| compound | system | method | H–Cl distance (bond formed in the reaction) [Å] | Mayer bond index of the H-Cl bond that the reaction creates |
|---|---|---|---|---|
| the reactant complex of the gas-phase protolysis Ni(CH3O)Cl + CH3OH → Ni(CH3O)2 + HCl | triplet | ωB97X-D3(BJ) | 2.95 | 0.02 |
| product complex of the gas-phase silylation Co(tmeda)Cl2 + SiH2Cl2 → Co(SiHCl2)(tmeda)Cl + HCl | quartet; tmeda: tetramethylethylenediamine | ωB97X-D3(BJ) | 1.31 | 0.88 |
| reactant complex of the gas-phase protolysis ScCp2Cl + CH3CH2OH → Sc(CH3CH2O)Cp2 + HCl | multiplicity = 1 | ωB97X-D3(BJ) | 2.34 | 0.07 |